Simulation summary

At the r2SCAN level, a periodically ordered alloy containing 1 Al_Ga per 8 Ga lattice sites in GaAs (#216) (neutral Ga7AlAs8 cell of symmetry F-43m, in tension along [111], other stresses relaxed) shows a d_min(Ga–As) at peak stress (neighbor pairs of the unstrained lattice) of 2.47 Å, a d_max(Ga–As) at peak stress over pairs that are neighbors at zero strain of 2.83 Å, a d_min(Al–As) at peak stress (neighbor pairs of the unstrained lattice) of 2.48 Å and a d_max(Al–As) at peak stress over pairs that are neighbors at zero strain of 2.76 Å.